Simulation summary

monoclinic ZrO2 (space group P21/c), Hf–Ta defect pair (Hf(Zr)–Ta(Zr)), charge 0, spin 1/2, about C1 symmetry, nucleus: O with 1 Ta at 2.04 Å and 2 Zr at 2.05 to 2.18 Å, 2.04 Å from the atom with the most spin
functional: DD-PBE0 on HSE06 geometries
isotropic ¹⁷O hyperfine coupling a: 3.13 MHz
axial ¹⁷O hyperfine coupling b (A∥ = a + 2b): -2.38 MHz
quadrupole coupling eQVzz/h of ¹⁷O: -1.34 MHz
net spin on the atom (in its Voronoi cell): 0.028 electrons

single Ag adatom on monolayer MoSe2
functional: rev-vdW-DF2
remark: the same calculation in r2SCAN+rVV10 missed its lab check on metal adatoms
adsorption energy from the free atom (negative if bound): -0.697 eV

regular Si atom (as a self-trapping site) near the interface of SiO2 on Si3N4, 2.4 Å from interface 1 in a-Si3N4, coordinated by 4 N
functional: HSE06
remark: one site in one model; this method missed its lab check
vertical level above valence band of amorphous Si3N4 (charge -1 to 0): 1.82 eV
relaxation energy after the vertical transition (charge -1 to 0): 1.55 eV
mass-weighted displacement ΔQ between the charge states (0/-1): 3.5 amu^½ Å

β-Ga2O3, N–vacancy defect pair (N(O)–V(O)), 4-fold Ga-coordinated O site (mean distance 2.01 Å) and 3-fold Ga-coordinated O site (mean distance 1.87 Å), total magnetic moment 1 μB for q = 0 and 0 μB for q = -1, metastable configuration for q = 0
functional: HISS
remark: one charge is never the lowest (negative U); such values missed their lab check
vertical emission energy if radiative (electron capture at charge 0): 0.84 eV
vertical photoionization energy (electron release from charge -1): 3.80 eV

the aqueous cleavage of the Si-N bond of Si(NHSiH3)2F-NHSiH3 (a cluster model of silicon nitride) by water (helped by acetic acid), 3 further explicit waters, etchant at 1 mol/L, associative path
functional: r2SCAN-D4/SMD//B3LYP-D4
remark: this method missed its lab check
Gibbs energy of the fourth transition state relative to the separated reactants (Si-N breaks, 25 °C): 11.2 kJ/mol
Gibbs energy of the product complex relative to the separated reactants (25 °C): -13.4 kJ/mol

a-InGaZnO (In:Ga:Zn = 3:1:1), O atom (bonded to 4 In; 3.67 Å from the defect) at interstitial H (charge +1; as a hydroxyl; nearest metals Ga at 2.4 Å, In at 2.6 Å, Ga at 2.6 Å, In at 2.9 Å and In at 2.9 Å)
functional: r2SCAN
remark: such values missed their lab check; a learned potential made the glass
quadrupole coupling C_Q of ¹⁷O: 2.11 MHz
field-gradient asymmetry η: 0.75

AlN, Co at the Al position, spin-polarized, total moment 4 μB at charge state 0 and 3 μB at charge state -1
functional: DD-r2SCAN + one-dimensional multiphonon theory with HSE06 coupling
remark: from an extrapolated curve; other routes probably dominate; depends on where the coupling is taken; such values missed their lab check badly, and real capture can be far faster
direct multiphonon capture cross-section at 300 K (hole capture at charge -1): 1e-22 cm²

HfZrO4 (space group Pc), C–Ta defect pair (C(O)–Ta(Hf)), polar orthorhombic phase, Hf and Zr in alternate (001) planes, charge 0, spin 1/2, on the O site with 2 Hf and 1 Zr at a mean 2.11 Å, about C1 symmetry, nucleus: O with 2 Hf at 2.05 to 2.15 Å and 1 Zr at 2.14 Å, 2.72 Å from the atom with the most spin
functional: HSE06
remark: this charge is never the stable one
net p spin on the atom (in its PAW sphere): 0.030 electrons

GeTe (space group R3m), polar rhombohedral structure, in compression along [2-1-10], other stresses relaxed
functional: r2SCAN
remark: past the first instability in r2SCAN
strain energy (at 14% compressive strain): 111.7 meV/atom
strain energy (at 16% compressive strain): 158.0 meV/atom
strain energy (at 18% compressive strain): 217.4 meV/atom
strain energy (at 19% compressive strain): 251.1 meV/atom
strain energy (at 19.5% compressive strain): 268.1 meV/atom
strain energy (at 20% compressive strain): 283.6 meV/atom

ScAl (space group Pm-3m), suspended (111)-oriented film, 0.49 nm in thickness,, thickness 5 atomic layers, two Al-terminated surfaces, T = 300 K, I ∥ [1-21]
functional: RPBE on rescaled r2SCAN geometries
remark: not checked against measurements; partly reconstructed from the ideal cut; functionals differ widely on its moments
ballistic conductance per width: 3.57 G₀/nm
ballistic conductance per cross-sectional area: 0.561 ×10¹⁵ S/m²
ratio to the bulk's ballistic conductance per area: 1.46
ratio to the bulk's conductivity (at the same constant relaxation time): 0.862

subsurface interstitial N under the Al-terminated Al3Ta(110) surface, the most weakly bound atom of an adsorbed layer of 4.3 N atoms/nm² (3 per cell), with the others left on the surface, most stable site 2.15 to 5 Å deep
functional: r2SCAN+rVV10 on rescaled rev-vdW-DF2 geometries
remark: the same calculation in rev-vdW-DF2 missed its lab check on pure metals
energy relative to N on the surface: 1.10 eV

a-InGaZnO (In:Ga:Zn = 3:2:1), O atom (bonded to 2 In and 1 Ga; 2.76 Å from the defect) at an O vacancy (charge +2; the missing O was bonded to 1 In, 2 Ga and 1 Zn; nearest metals In at 2.3 Å, Zn at 2.4 Å, Ga at 2.6 Å, Ga at 2.7 Å and Ga at 3.1 Å)
functional: r2SCAN
remark: such values missed their lab check; a learned potential made the glass
quadrupole coupling C_Q of ¹⁷O: 5.81 MHz
field-gradient asymmetry η: 0.28

an extra Rh atom in organosilicate glass (SiCOH) with one methyl group to three Si, Fermi level at mid-gap
functional: PBEsol on r2SCAN geometries
remark: not checked against measurements; the glass is a bond-switching model
most stable charge state: 0.00 e

monoclinic HfO2 (space group P21/c), W–H defect pair (W(Hf)–H(i)), -1 charge state, S = 1, near-C1 symmetry
functional: r2SCAN on HSE06 geometries
net spin on all the H atoms: 0.08 electrons
net spin on all the Hf atoms: 0.09 electrons
net spin on all the O atoms: 0.41 electrons
net spin on all the W atoms: 1.43 electrons

bare Al2O3(0001) (α phase), reaction WF5* → WF4* + F* (further dissociation; following WF6 → WF5* + F*; the grafted W is bonded to three O of the surface), surface cell area 1.37 nm²
functional: RPBE//r2SCAN+rVV10
remark: not checked against measurements; the starting surface has a lower form
reaction energy: -0.70 eV
reaction energy (to the product, at the best site found): -1.54 eV

Ta2N (space group P-3m1), suspended (0001)-oriented film, 3.92 nm in thickness,, 24 atomic layers thick, terminated on each side by Ta 1.26 Å above the next N plane before relaxation, current in the [11-20] direction at 300 K
functional: r2SCAN
remark: not checked against measurements
ballistic conductance per width (Fermi level shifted by -0.2 eV): 26.4 G₀/nm
ballistic conductance per width (Fermi level shifted by -0.1 eV): 25.3 G₀/nm
ballistic conductance per width (Fermi level shifted by +0.1 eV): 29.2 G₀/nm
ballistic conductance per width (Fermi level shifted by +0.2 eV): 29.9 G₀/nm

germanium (100) surface in the 2×1 reconstruction with one hydrogen atom bonded to each dimer atom, Cl atom (in ClFH; bonded to H and F) of reacted ClF3 (split into ClF (on H) and 2 × F (on Ge)), adsorption density 0.78 nm⁻²
functional: r2SCAN+rVV10
remark: other products may be lower
bond length Cl-H: 1.62 Å
bond length Cl-F: 1.79 Å
height above the adsorbate-free surface's top heavy atom: 2.5 Å

an O vacancy near the interface of amorphous HfO2 on monolayer WS2, 5.1 Å into the amorphous HfO2 from interface 2, at a site bonded to 3 Hf
functional: r2SCAN+rVV10
remark: one site in one model; one charge is only metastable; the defect moves or rebonds away from this site; not converged with the cell's size; a lower structure may be missing; the same calculation in HSE06 missed its lab check
transition level above valence band of monolayer WS2 (+2/+1): 4.73 eV
transition level above valence band of monolayer WS2 (+2/0): 3.40 eV

amorphous In-Ga-Zn oxide (In:Ga:Zn = 1:3:6), O atom (bonded to 4 Zn; 2.89 Å from the defect) at an O vacancy holding one H (charge +1; as H on metal; the missing O was bonded to 1 In, 1 Ga and 2 Zn; nearest metals Zn at 1.9 Å, Zn at 2.0 Å, Ga at 2.4 Å, In at 2.4 Å and Zn at 2.9 Å)
functional: HSE06 on r2SCAN geometries
remark: such values missed their lab check; a learned potential made the glass
quadrupole coupling C_Q of ¹⁷O: 1.76 MHz

hafnon (HfSiO4), Co at the Hf position, charge 0, spin 5/2, about Cs symmetry, nucleus: Si with 4 O at 1.58 to 1.66 Å, 3.3 Å from the atom with the most spin
functional: PBEsol on HSE06 geometries
remark: the isotropic part lacks core polarization
isotropic ²⁹Si hyperfine coupling a: 3.70 MHz
axial ²⁹Si hyperfine coupling b (A∥ = a + 2b): -0.28 MHz

bare Cu2O(111), C atom (in C11H19O2; bonded to H and 2 C) of reacted 2,2,6,6-tetramethyl-3,5-heptanedione (enol) (split into C11H19O2 (on Cu) and H (on O)), coverage 0.81 per nm²
functional: PBEsol ΔSCF on r2SCAN+rVV10 geometries
remark: not checked against measurements; another termination may be more stable; the surface is metastable, as it has a lower form; includes a rearrangement of the slab; other products may be lower; less sure, as electrons probably drifted into a level that the hole pulls down
core-level C 1s binding-energy shift (relative to C bonded to H and 2 C in gaseous Hthd): -0.54 eV

NiAl (space group Pm-3m), Re diffusion via vacancies, substitutional on the Al site, paired with an Al vacancy, chemical potentials limited by the elemental phases or spontaneous vacancy formation, competing compounds neglected
functional: r2SCAN
remark: this method missed its lab check; an upper bound; diffusion in real samples may be far faster
activation energy of diffusion with equilibrium vacancies (Ni-rich): 2.93 eV
activation energy of diffusion with equilibrium vacancies (Al-rich): 3.98 eV

prereaction complex for gas-phase formation of W(NH2)4Br and HBr from W(NH2)3Br2 and NH3 by protonolysis, doublet spin state
functional: r2SCAN-D4//ωB97X-D3(BJ)
remark: not checked against measurements; strong spin-orbit coupling is left out
enthalpy at 298 K relative to the separated reactants: -62.0 kJ/mol

SnH2(CH3)2 + BH3 → SnH3(CH3) + BH2CH3 (gas-phase ligand exchange)
functional: transition-state theory with Eckart tunneling on PBE0-D3(BJ)//ωB97X-D3(BJ)
remark: not checked against measurements
log10 of the rate constant in cm³ molecule⁻¹ s⁻¹ (100 °C, high-pressure limit): -16.0
log10 of the rate constant in cm³ molecule⁻¹ s⁻¹ (200 °C, high-pressure limit): -15.4
log10 of the rate constant in cm³ molecule⁻¹ s⁻¹ (300 °C, high-pressure limit): -15.0
log10 of the rate constant in cm³ molecule⁻¹ s⁻¹ (400 °C, high-pressure limit): -14.7